First-principles data

Crystal; Case; Functional; Remark; Core-level F 1s binding energy (from the vacuum level of the adsorbate-free surface, calibrated to one measured line) [eV]
F-terminated amorphous HfO2 (6.7 F nm⁻²); "surface F atom (bonded to Hf, and to Zr of the adsorbate; 0.8 Å below the adsorbate-free surface's top heavy atom; one of 2 alike) beside intact adsorbed ZrCl4, adsorbed at a surface density of 0.84 × 10¹⁴ per cm²"; HSE06 ΔSCF on r²SCAN+rVV10 geometries; "its lab check passed, but had no case like this; one small patch, and a learned potential made the glass; the surface is metastable, as it has a lower form; a bond of the surface opens"; 691.34